CaCoIrP2 [I-4m2] | r2SCAN meta-GGA | maximum sphere-projected spin moment 1.14 Bohr magnetons
BiCmO2Cl2 [P4mm] | r2SCAN meta-GGA | maximum sphere-projected spin moment 6.42 Bohr magnetons
SrCrRhP2 [I-4m2] | r2SCAN meta-GGA | maximum sphere-projected spin moment 2.37 Bohr magnetons
LiNa3NiO6Ru [C2] | r2SCAN+U | maximum sphere-projected spin moment 1.50 Bohr magnetons